Simulation summary

crystal, space group, theory, result
Ca2InSbAs, "P21/m, monoclinic", r2SCAN+rVV10, Drude plasma frequency 4.10 eV; r.m.s. Fermi speed 10.6 ×10⁵ m/s; product of resistivity and mean free path 32.4 ×10⁻¹⁶ Ω m²; lowest plasma frequency ωp 0.66 eV; max. plasma freq. 5.19 eV; product of bulk resistivity and mean free path (ρ0λ) along the optimal axis 20.3 ×10⁻¹⁶ Ω m²
Ba3In4Bi2, "C2/m, monoclinic", r2SCAN+rVV10, elastic stiffness C46 0.9 GPa
Ba2PtSi3, Pmm2, r2SCAN, density of states at the Fermi energy including spin-orbit interaction 0.51 per eV per atom
Rb2ZnSi2O6, "C2221, orthorhombic", r2SCAN shifted to the HSE06 gap, static index of refraction (electronic only) 1.60; high-frequency dielectric constant 2.57; refractive index at 589 nm 1.61; zero-frequency electronic birefringence Δn(0) 0.009; birefringence Δn at 589 nm 0.009; Abbe number (νd) 68
UHfSe4, "C2/m, monoclinic", HSE06, calculated minimum direct band gap 1.62 eV
Al2Te5, "Cmc21, orthorhombic", r2SCAN+rVV10, formation enthalpy -0.38 eV/atom
Y2InSe, Cmcm, r2SCAN+rVV10, number of 4p electrons per selenium atom in filled states 4.6; centroid of the occupied Se 4p PDOS (EF = 0) -4.83 eV
Bi4GeTe7, "P-3m1, trigonal", r2SCAN+rVV10, elastic stiffness C11 75.0 GPa; elastic stiffness C12 18.3 GPa; elastic stiffness C13 19.7 GPa; elastic stiffness C33 36.6 GPa; elastic stiffness C44 22.1 GPa; elastic stiffness C14 11.1 GPa